Computed values

Calculations on Cl diffusion along the Σ5 (210)[001] symmetric tilt grain boundary in fcc Cu with DFT-PBEsol (remark: the same calculation in r2SCAN missed its lab check) yield an energy penalty for substitutional occupancy by Cl relative to its most stable state there of 0.06 eV, a relative stability of the Cl_Cu–V_Cu pair (energy above the most stable Cl state there) of 0.00 eV and an excess energy of interstitial or interstitialcy Cl over the most favorable Cl state there of 0.29 eV.
Calculations on Cl diffusion along the coincidence interface of Rh(111) with TiN(001) (matched at 16:11 surface cells, rotated by 4.3°, TiN strained by 2.4% and -0.8%) with DFT-PBEsol (remark: the same calculation in r2SCAN missed its lab check; an idealized interface) yield an energy penalty for substitutional occupancy by Cl relative to its most stable state there of 0.00 eV and a relative stability of the Cl_Rh–V_Rh pair (energy above the most stable Cl state there) of 0.01 eV.
With DFT-PBEsol, we obtain for Cl diffusion along the Σ7 (321)[-111] symmetric tilt grain boundary in bcc Mo (remark: the same calculation in r2SCAN missed its lab check) an energy penalty for substitutional occupancy by Cl relative to its most stable state there of 0.29 eV, a relative stability of the Cl_Mo–V_Mo pair (energy above the most stable Cl state there) of 0.96 eV and an excess energy of interstitial or interstitialcy Cl over the most favorable Cl state there of 0.00 eV.
Calculations on Cl diffusion in bulk hcp Ru with DFT-PBEsol (remark: the same calculation in r2SCAN missed its lab check) yield an energy penalty for substitutional occupancy by Cl relative to its most stable state there of 0.00 eV, a relative stability of the Cl_Ru–V_Ru pair (energy above the most stable Cl state there) of 1.57 eV and an excess energy of interstitial or interstitialcy Cl over the most favorable Cl state there of 3.12 eV.